Relaxed structures from a DFT study of randomly placed Cl atoms on Al sites in Al3Ti (I4/mmm); D022 structure, 6.2 per 100 lattice sites, or 8% of the Al sites

They can include metastable forms, forms that only their symmetry keeps from distorting, and reference structures, such as a clean host or a free molecule. Many lattices were held, and may come from another functional. Learned potentials proposed many of the starting structures, and made any amorphous part.

A periodic cell (132 Al, 12 Cl and 48 Ti atoms), relaxed in PBEsol with the lattice free:
192
Lattice="-7.6305 7.6518 -8.6639 3.8311 11.4648 8.6384 11.4676 3.8486 -8.6631" pbc="T T T"
Al 3.885 13.391 -15.168
Ti -1.8 9.607 -12.968
Ti 5.717 9.583 -12.979
Ti 1.804 9.714 -13.001
Al 3.822 11.502 -13.011
Ti 1.904 13.353 -13.019
Ti 5.763 13.416 -13.035
Al 7.647 7.668 -12.934
Cl -0.157 11.434 -12.815
Al 5.744 15.335 -11.008
Al 5.659 7.696 -10.884
Al 3.833 13.431 -10.896
Al 7.677 13.46 -10.869
Al 2.025 15.361 -10.872
Al 1.986 7.643 -10.795
Al -3.856 9.524 -10.824
Al 7.654 9.536 -10.825
Al 3.786 9.614 -10.85
Al 5.721 11.501 -10.831
Al 0.14 13.566 -10.764
Al 0.108 9.503 -10.678
Al 1.945 11.539 -10.726
Cl -1.867 11.535 -10.389
Al 5.747 13.542 -8.896
Al 5.738 9.48 -8.816
Ti 4.018 19.041 -8.772
Ti -3.736 7.581 -8.678
Ti -0.018 7.586 -8.676
Ti 7.642 7.594 -8.699
Ti 3.816 7.662 -8.668
Al -5.696 9.558 -8.658
Al 9.526 9.572 -8.67
Ti -3.738 11.475 -8.725
Ti 0.009 11.516 -8.689
Ti 3.914 11.546 -8.665
Ti 7.594 11.516 -8.689
Al 9.531 13.435 -8.694
Ti 3.937 15.449 -8.703
Ti 7.588 15.412 -8.687
Cl 5.776 17.244 -8.675
Ti 7.582 19.058 -8.701
Al 1.971 9.617 -8.621
Al -1.842 13.515 -8.558
Al 1.973 13.472 -8.64
Al 5.625 5.733 -8.534
Al 9.659 5.746 -8.523
Al -1.872 9.494 -8.469
Al 2.037 17.313 -8.507
Cl 5.765 11.573 -6.961
Al 5.748 3.802 -6.579
Al 9.581 3.82 -6.562
Al 7.655 5.769 -6.565
Al 11.465 9.587 -6.575
Al 9.541 11.492 -6.572
Al 3.794 5.696 -6.488
Al -5.665 7.637 -6.499
Al 1.946 7.685 -6.525
Al 5.716 7.674 -6.5
Al 9.595 7.661 -6.514
Al 3.826 9.543 -6.493
Al 7.674 9.5 -6.505
Al -3.861 9.609 -6.526
Al 0.096 9.608 -6.507
Al -1.879 11.472 -6.512
Al 1.967 11.518 -6.521
Al 0.052 13.41 -6.503
Al 3.783 13.504 -6.503
Al 7.697 13.47 -6.532
Al 9.565 15.327 -6.524
Al 1.9 15.383 -6.49
Al 9.522 19.098 -6.499
Al 7.679 21.056 -6.526
Al -3.915 5.631 -6.393
Al 5.743 15.261 -6.43
Al 3.875 17.227 -6.422
Al 7.657 17.22 -6.416
Al 5.724 19.193 -6.416
Cl 0.17 5.496 -6.148
Cl -1.881 7.633 -5.918
Cl 1.862 19.213 -5.871
Al 11.502 11.501 -4.482
Al 3.786 3.769 -4.351
Ti 1.871 5.7 -4.359
Al 3.807 7.605 -4.36
Al 7.656 7.586 -4.378
Al 11.478 7.674 -4.424
Ti -1.91 9.566 -4.354
Ti 1.901 9.559 -4.369
Ti 9.576 9.578 -4.407
Al -3.789 11.499 -4.399
Al 3.81 11.459 -4.384
Al 7.654 11.493 -4.439
Ti 1.905 13.416 -4.365
Ti 5.724 13.39 -4.36
Ti 9.571 13.393 -4.394
Ti -1.947 13.467 -4.389
Al 7.655 15.296 -4.363
Al 11.494 15.273 -4.443
Ti 5.746 17.218 -4.363
Ti 9.556 17.221 -4.351
Al 7.623 19.169 -4.355
Ti 5.804 5.615 -4.346
Ti -1.854 5.743 -4.348
Ti 5.741 9.502 -4.327
Al 0.004 11.494 -4.341
Al 0.006 15.322 -4.349
Al 3.812 15.327 -4.335
Ti 1.91 17.274 -4.309
Al -3.887 7.63 -4.155
Al -0.021 3.718 -4.11
Al 3.95 19.165 -4.14
Al 0.073 7.71 -4.036
Al 11.46 9.603 -2.337
Al 5.63 11.522 -2.257
Al 9.655 11.505 -2.304
Al 7.626 13.345 -2.258
Al 3.762 13.428 -2.258
Al 11.527 13.427 -2.28
Al 9.512 15.242 -2.259
Al 3.768 5.741 -2.222
Al 5.68 7.558 -2.223
Al 3.841 9.547 -2.226
Al -0.002 9.622 -2.154
Al -1.894 11.498 -2.188
Al 1.929 11.48 -2.213
Al 13.371 11.524 -2.246
Al -3.762 13.364 -2.217
Al 0.02 13.386 -2.192
Al 13.463 15.234 -2.219
Al 1.897 15.314 -2.228
Al 5.746 15.319 -2.249
Al -0.007 17.215 -2.215
Al 3.853 17.214 -2.241
Al 7.695 17.2 -2.222
Al -1.933 19.1 -2.156
Al 1.931 19.208 -2.222
Al -0.028 1.87 -2.119
Al -1.894 3.835 -2.137
Al 1.936 3.793 -2.148
Al 0.016 5.721 -2.137
Al -1.93 7.646 -2.132
Al 1.948 7.663 -2.15
Al -1.85 15.281 -2.092
Al -3.758 17.185 -2.101
Cl 7.622 9.637 -1.913
Cl 11.465 17.14 -1.798
Al 9.676 13.32 -0.294
Al 5.607 13.418 -0.284
Ti 3.811 7.631 -0.052
Ti -0.014 7.655 -0.064
Ti 7.687 7.775 -0.07
Al 1.912 9.583 -0.068
Ti 3.822 11.499 -0.062
Ti 7.593 11.468 -0.111
Ti 7.645 15.259 -0.094
Ti 11.464 15.329 -0.057
Al 5.802 17.202 -0.124
Ti 0.002 3.829 -0.028
Al 1.92 5.715 -0.045
Al 5.639 9.581 0.046
Ti 0.008 11.495 -0.036
Al -1.909 13.384 0
Al 1.93 13.429 -0.042
Al 13.404 13.407 -0.043
Ti 0.035 15.308 -0.003
Ti 3.752 15.441 0.011
Al -1.871 17.174 0.019
Ti -3.77 19.092 -0.018
Cl 2.082 17.382 0.276
Cl 7.71 13.382 1.48
Al 3.816 5.705 2.034
Al 1.886 7.652 1.996
Al 3.799 9.593 2.031
Al 11.47 13.355 1.993
Al 1.902 3.844 2.117
Al 5.765 7.671 2.06
Al -0.004 9.559 2.083
Al 7.59 9.583 2.105
Al 1.923 11.487 2.11
Al -0.033 13.348 2.139
Al 3.846 13.386 2.136
Al 5.704 11.492 2.152
Al 1.824 15.162 2.24
Al 5.814 15.152 2.153
Ti 1.999 5.815 4.271
Cl 3.848 7.657 4.269
Ti 2.016 9.472 4.26
Ti 5.656 9.466 4.285
Al 3.825 11.435 4.288
Ti 1.922 13.344 4.321
Ti 5.67 13.359 4.339
Al 7.515 11.475 4.458

A periodic cell (132 Al, 12 Cl and 48 Ti atoms), relaxed in PBEsol with the lattice free:
192
Lattice="13.3301 -1.9276 -4.337 -1.9139 5.7427 -13.0234 5.6971 13.3789 4.3389" pbc="T T T"
Al 9.442 3.88 -15.217
Al 7.584 5.755 -15.203
Al 11.336 5.804 -15.202
Al 15.11 15.291 -13.161
Al 7.559 3.817 -13.113
Ti 9.544 5.666 -13.061
Al 11.405 11.438 -13.098
Ti 13.293 13.355 -13.058
Ti 5.671 5.725 -13.04
Ti 1.853 5.759 -12.975
Al 3.778 7.646 -12.99
Al 7.602 7.609 -13.035
Al 11.436 7.606 -13.045
Ti 9.507 9.524 -13.044
Ti 13.317 9.533 -13.04
Ti 5.687 9.564 -13.029
Al 11.485 3.756 -12.845
Cl 0.004 5.982 -11.089
Al 5.681 3.819 -11.012
Al 9.501 11.437 -11.028
Al 15.053 13.257 -10.967
Al 7.589 13.382 -11.007
Al 11.432 13.366 -10.994
Al 9.508 15.312 -10.992
Al 9.49 3.692 -10.947
Al 3.764 5.703 -10.869
Al 7.579 5.667 -10.944
Al 11.46 5.714 -10.9
Al 5.695 7.608 -10.869
Al 9.492 7.587 -10.931
Al 13.354 7.643 -10.872
Al 7.574 9.537 -10.936
Al 11.415 9.505 -10.924
Al -0.001 9.559 -10.855
Al 15.229 9.593 -10.858
Al 13.237 11.4 -10.891
Al 5.726 11.488 -10.865
Al 13.299 15.292 -10.91
Al 11.397 17.206 -10.889
Al 2.006 7.748 -10.818
Al 3.862 9.605 -10.831
Al 1.883 11.457 -10.834
Al 3.789 13.343 -10.764
Al 5.73 15.253 -10.805
Al 11.543 1.944 -10.723
Al 9.458 5.553 -8.96
Al 9.466 9.6 -8.968
Al 5.812 17.127 -8.909
Ti 7.453 3.58 -8.791
Al 5.688 5.633 -8.763
Ti 7.638 7.551 -8.755
Ti 11.424 7.621 -8.774
Ti 7.717 11.615 -8.769
Al 13.239 13.338 -8.752
Ti 15.164 15.282 -8.803
Al 9.472 17.195 -8.763
Ti 3.767 3.66 -8.687
Ti 11.44 3.816 -8.698
Al 13.34 5.746 -8.688
Ti 0.036 7.631 -8.72
Ti 3.836 7.602 -8.676
Ti 15.232 7.703 -8.698
Al 1.926 9.559 -8.657
Al 5.783 9.559 -8.716
Al 13.289 9.587 -8.72
Ti 3.838 11.477 -8.676
Ti 11.278 11.484 -8.707
Ti 15.29 11.578 -8.696
Al 1.885 13.362 -8.714
Al 5.708 13.377 -8.721
Cl 9.487 13.381 -8.737
Ti 7.691 15.178 -8.718
Ti 11.318 15.208 -8.747
Ti 3.792 15.315 -8.679
Al 13.327 1.904 -8.551
Ti 0.117 3.436 -8.56
Al 1.904 5.627 -8.585
Ti 3.833 19.067 -8.589
Al 9.537 1.968 -8.512
Cl 16.856 13.642 -8.502
Cl 9.567 7.649 -7.238
Cl 3.704 17.147 -6.85
Al 13.288 15.258 -6.716
Al 9.501 3.879 -6.63
Al 13.307 11.44 -6.551
Al 5.727 11.499 -6.57
Al 3.813 13.414 -6.566
Al 5.792 15.225 -6.637
Al 9.499 15.306 -6.648
Al 7.571 17.194 -6.567
Al 9.532 -0.013 -6.466
Al 13.297 0.006 -6.475
Al 7.631 1.889 -6.508
Al 11.41 1.946 -6.459
Al 5.669 3.804 -6.532
Al 13.326 3.834 -6.487
Al 3.796 5.688 -6.472
Al 11.425 5.697 -6.517
Al 0.064 5.767 -6.463
Al 15.214 5.751 -6.519
Al 1.952 7.666 -6.508
Al 5.517 7.669 -6.512
Al 13.288 7.663 -6.548
Al 11.422 9.591 -6.509
Al 15.204 9.603 -6.542
Al 3.803 9.65 -6.501
Al 7.636 13.281 -6.489
Al 11.455 13.314 -6.536
Al 9.514 11.412 -6.442
Al 1.892 3.814 -6.333
Al 3.815 1.905 -6.219
Cl 7.499 6.181 -6.028
Cl 7.601 9.354 -5.965
Cl 15.232 13.348 -5.971
Cl 7.595 3.786 -4.405
Ti 13.307 5.739 -4.356
Al 11.349 7.629 -4.379
Al 15.217 7.646 -4.375
Ti 13.298 9.559 -4.355
Al 3.858 11.583 -4.387
Ti 13.331 13.432 -4.369
Al 7.623 0.015 -4.296
Al 11.418 -0.001 -4.332
Ti 1.902 1.897 -4.25
Ti 13.302 1.908 -4.323
Ti 5.792 1.971 -4.299
Ti 9.437 1.995 -4.331
Al 11.395 3.83 -4.323
Al 15.232 3.834 -4.317
Ti 9.38 5.619 -4.324
Ti 1.913 5.747 -4.307
Ti 5.747 5.724 -4.323
Al 3.802 7.678 -4.328
Ti 5.744 9.586 -4.321
Ti 9.473 9.604 -4.304
Al 11.434 11.502 -4.299
Ti 17.092 13.34 -4.298
Ti 9.547 13.465 -4.337
Ti 5.877 13.579 -4.311
Cl 7.771 15.239 -4.286
Cl 11.307 15.257 -4.345
Al 3.833 3.843 -4.236
Al 15.241 11.332 -4.152
Al 7.637 11.605 -4.177
Al 7.619 7.639 -3.904
Al 3.743 9.615 -2.283
Al 5.715 0.001 -2.151
Al 11.386 1.924 -2.177
Al 13.322 3.796 -2.184
Al 11.407 5.707 -2.188
Al 15.218 5.71 -2.186
Al 5.614 7.641 -2.204
Al 13.294 7.615 -2.208
Al 15.19 9.503 -2.174
Al 7.663 9.628 -2.187
Al 11.421 9.556 -2.188
Al 5.725 11.483 -2.235
Al 13.306 11.469 -2.151
Al 3.832 1.917 -2.138
Al 7.599 1.88 -2.066
Al 9.516 3.813 -2.075
Al 1.908 3.862 -2.149
Al 3.781 5.757 -2.133
Al 9.571 7.639 -2.118
Al 17.093 7.599 -2.093
Al 9.558 11.496 -2.127
Al 17.122 11.464 -2.13
Al 3.877 13.28 -2.076
Al 5.672 3.842 -2.047
Al 7.587 5.734 -2.027
Al 7.627 13.351 -1.972
Al 11.416 13.367 -2.044
Al 5.697 15.239 -1.935
Al 1.89 2.009 -0.156
Ti 3.807 3.835 0.039
Al 9.504 5.73 -0.02
Ti 11.419 7.635 -0.028
Ti 3.858 7.747 0.01
Ti 7.524 7.729 -0.025
Cl 5.702 9.561 0.005
Al 9.508 9.564 -0.034
Al 13.32 9.552 -0.048
Ti 3.889 11.372 0.019
Ti 7.536 11.388 0.047
Ti 11.416 11.477 0
Ti 15.212 11.483 -0.02
Al 5.683 5.761 0.058
Al 5.695 13.352 0.12
Al 9.517 13.365 0.102
Al 9.54 11.459 2.126
Al 7.61 13.392 2.204
Al 5.692 11.486 2.281

A periodic cell (132 Al, 12 Cl and 48 Ti atoms), relaxed in PBEsol with the lattice free:
192
Lattice="-1.9203 -13.4139 -4.3048 13.4916 -1.917 -4.3243 5.753 -5.7352 12.8758" pbc="T T T"
Ti 11.53 -15.291 -8.582
Cl 11.438 -13.473 -6.838
Al 7.843 -13.42 -6.459
Al 9.534 -15.46 -6.438
Al 9.531 -11.373 -6.428
Al 11.443 -9.546 -6.433
Al 7.569 -7.694 -4.542
Ti 5.67 -9.652 -4.389
Al 11.581 -15.347 -4.286
Ti 1.933 -13.448 -4.292
Ti 5.79 -13.443 -4.304
Ti 9.641 -13.431 -4.337
Ti 13.479 -13.329 -4.333
Al 7.696 -11.511 -4.278
Ti 9.581 -9.527 -4.254
Al 11.607 -7.686 -4.341
Ti 9.595 -5.811 -4.289
Al 11.549 -3.845 -4.305
Al 7.721 -15.371 -4.24
Al 11.449 -11.435 -4.055
Al 3.838 -11.565 -3.916
Cl 9.219 -7.61 -2.327
Al 11.664 -17.153 -2.187
Al 9.622 -15.376 -2.175
Al 13.526 -15.268 -2.17
Al 11.514 -13.452 -2.174
Al 7.734 -13.428 -2.163
Al 13.42 -11.568 -2.158
Al 7.579 -9.666 -2.216
Al 3.825 -9.553 -2.179
Al 5.747 -7.672 -2.247
Al 1.967 -7.65 -2.225
Al 13.404 -7.604 -2.211
Al 3.889 -5.761 -2.204
Al 11.569 -5.709 -2.176
Al 7.502 -5.632 -2.248
Al 9.595 -3.923 -2.197
Al 13.51 -3.807 -2.191
Al 7.964 -1.874 -2.159
Al 5.839 -15.333 -2.089
Al 0.042 -13.425 -2.116
Al 5.791 -11.566 -2.126
Al 1.858 -11.454 -2.131
Al 9.595 -11.459 -2.142
Al 11.597 -9.525 -2.125
Al 3.814 -13.417 -2.018
Cl 5.865 -3.298 -1.864
Cl -0.302 -9.453 -1.623
Al 13.642 -5.742 -0.218
Al 9.635 -13.415 -0.061
Ti 7.716 -11.487 -0.064
Ti 11.575 -11.504 -0.056
Al 5.78 -9.583 -0.077
Ti 3.871 -7.68 -0.079
Ti 7.712 -7.676 -0.111
Al 1.978 -5.729 -0.085
Al 9.544 -5.684 -0.073
Ti 3.902 -3.773 -0.067
Al 9.6 -17.274 -0.012
Al 13.48 -17.237 -0.049
Ti 0.029 -15.311 0.002
Ti 3.853 -15.34 0.004
Ti 7.701 -15.348 -0.003
Ti 11.551 -15.336 -0.049
Al 5.792 -13.426 0.011
Al 13.501 -13.393 -0.032
Ti 3.873 -11.517 -0.02
Al 9.686 -9.582 -0.003
Ti 0.055 -7.665 0.034
Ti 11.648 -7.575 0.009
Al 5.773 -5.807 -0.008
Ti 11.595 -3.9 0.017
Ti 0.018 -3.841 0.001
Ti 7.64 -3.794 -0.042
Al 1.91 -1.9 0.041
Al 1.915 -13.382 0.056
Al 2.029 -9.595 0.072
Al 13.411 -9.57 0.115
Al 5.775 -1.89 0.452
Cl 11.783 -5.781 1.772
Al 15.374 -17.249 2.048
Al 9.684 -15.312 2.045
Al 7.687 -9.598 1.98
Al 9.602 -7.659 2.024
Al 13.439 -19.165 2.075
Al 7.71 -17.272 2.103
Al 11.563 -17.237 2.093
Al 1.911 -15.323 2.137
Al 5.754 -15.327 2.117
Al 13.462 -15.3 2.057
Al 3.855 -13.392 2.141
Al 7.735 -13.366 2.051
Al 11.564 -13.367 2.072
Al 15.448 -13.406 2.051
Al 5.79 -11.508 2.094
Al 9.657 -11.467 2.069
Al 13.48 -11.482 2.079
Al 3.935 -9.603 2.111
Al 15.487 -9.579 2.062
Al 11.556 -9.525 2.117
Al 5.749 -7.667 2.051
Al 13.598 -7.716 2.131
Al 3.891 -5.738 2.102
Al 7.711 -5.735 2.06
Al 15.399 -5.723 2.113
Al 1.964 -3.864 2.098
Al 1.954 -11.462 2.162
Al 5.787 -3.869 2.195
Al 9.602 -3.849 2.173
Al 3.796 -1.933 2.224
Cl 1.798 -7.657 2.476
Al 7.796 -15.275 3.929
Al 15.381 -15.402 4.019
Al 15.426 -11.392 4.034
Al 15.268 -19.158 4.079
Al 7.715 -11.515 4.13
Al 11.57 -19.134 4.218
Ti 13.459 -17.204 4.246
Al 3.781 -15.319 4.211
Al 11.6 -15.253 4.155
Ti 13.545 -13.363 4.218
Ti 17.295 -13.436 4.234
Ti 9.652 -13.337 4.194
Al 11.567 -11.446 4.193
Ti 1.955 -9.517 4.244
Ti 9.566 -9.484 4.21
Ti 13.469 -9.545 4.236
Ti 13.474 -5.749 4.236
Ti 5.788 -17.173 4.329
Ti 9.652 -17.179 4.27
Ti 5.803 -13.453 4.296
Ti 1.914 -13.389 4.278
Al 3.888 -11.484 4.259
Ti 5.917 -9.508 4.296
Al 15.402 -7.66 4.285
Al 11.518 -7.642 4.309
Ti 1.942 -5.818 4.251
Ti 5.835 -5.776 4.276
Ti 9.488 -5.841 4.326
Ti 17.307 -5.74 4.276
Al 3.842 -3.856 4.305
Al 7.689 -3.852 4.326
Ti 17.217 -17.293 4.376
Cl 7.77 -7.824 4.447
Al 3.996 -7.661 4.36
Cl 15.433 -13.377 5.857
Cl 6.303 -15.399 6.158
Al 11.521 -13.386 6.304
Al 9.701 -11.461 6.343
Al 7.716 -17.547 6.392
Al 11.73 -17.324 6.4
Al 13.383 -15.312 6.394
Al 3.836 -13.508 6.403
Al 7.824 -13.235 6.357
Al 5.689 -11.631 6.407
Al 13.396 -11.425 6.365
Al 3.928 -9.599 6.412
Al 15.381 -9.608 6.397
Al 11.499 -9.543 6.397
Al 13.458 -7.661 6.409
Al 17.305 -7.68 6.41
Al 11.575 -5.719 6.431
Al 3.791 -17.176 6.468
Cl 9.608 -15.81 6.519
Al 17.32 -11.444 6.482
Al 3.799 -5.678 6.457
Al 5.757 -3.836 6.45
Al 9.718 -7.58 6.555
Al 5.656 -7.524 6.556
Al 7.684 -5.713 6.557
Cl 7.534 -9.597 6.782
Cl 9.719 -19.276 6.868
Ti 7.796 -15.367 8.368
Al 5.823 -17.217 8.529
Al 9.577 -13.332 8.523
Ti 11.52 -11.5 8.481
Ti 7.636 -11.409 8.497
Al 13.459 -9.592 8.46
Al 9.621 -5.712 8.542
Al 5.754 -13.453 8.575
Ti 7.651 -7.703 8.554
Ti 15.374 -7.683 8.566
Ti 3.843 -7.645 8.599
Ti 11.562 -7.639 8.645
Al 9.68 -9.579 8.709
Al 5.752 -5.703 8.652
Al 5.63 -9.586 8.792
Al 5.726 -11.542 10.749
Al 7.676 -9.598 10.717
Al 9.392 -7.561 10.714
Al 5.751 -7.647 10.781
Al 7.56 -5.705 10.751
